Formula; Space group; Case; Method; Remark; Result
A-lanthanum(III) oxide; -; Ti atom occupying a La lattice site; hybrid DFT (HSE06); "less sure for a partly filled d or f shell; r2SCAN misplaces the host's 4f levels; a charge may not be stable; an unsure finite-size correction; the host's gap may be too narrow; this method missed its lab check"; "trap level Et − Ev (4−/5−) 5.23 eV; trap depth Ec − Et (4−/5−) 0.05 eV"
Sn atom inserted into amorphous Si₃N₄; -; energetically preferred site of each cell, arithmetic mean over cells; DD-PBE0 on r²SCAN geometries; "not checked against measurements; a learned potential made the glass; the guest binds to a flaw of the glass in some cells; a charge between them is left out, as it didn't stay on the guest"; trap level Et − Ev (2+/0) 2.37 eV
wurtzite aluminium nitride; No. 186; Li atom occupying an Al lattice site; DD-RSH-CAM; -; "trap level Et − Ev (4+/0) 0.80 eV; trap depth Ec − Et (4+/0) 5.60 eV; trap level Et − Ev (0/−) 1.78 eV; trap depth Ec − Et (0/−) 4.62 eV; trap level Et − Ev (−/2−) 2.51 eV; trap depth Ec − Et (−/2−) 3.88 eV"
tetragonal barium titanium oxide; No. 99; Sb atom occupying a Ba lattice site; DD-RSH-CAM; the perfect host is probably unstable at 0 K; "trap level Et − Ev (3+/+) 1.12 eV; trap depth Ec − Et (3+/+) 3.23 eV"